| Crystal | Space group | Theory | DOS at the Fermi level [per eV per atom] |
|---|---|---|---|
| Sc5SnGe2 | I4/mcm | r²SCAN | 0.74 |
| NbHf2ScN4 | P2/m, No. 10 | r²SCAN | 0.32 |
| RhSr2Si3 | Fmmm, No. 69 | r²SCAN | 0.50 |
| Hf3PuCe2N6 | C2/m, No. 12 | r²SCAN | 0.58 |
| ZnZr6Sc | Amm2, No. 38 | r²SCAN | 1.28 |
| GaCuPd4As | P4/mmm, No. 123 | r²SCAN | 0.39 |
| HfZr3V8 | R3m | r²SCAN | 1.46 |
| Al7Hf | Fm-3m, No. 225 | r²SCAN | 0.50 |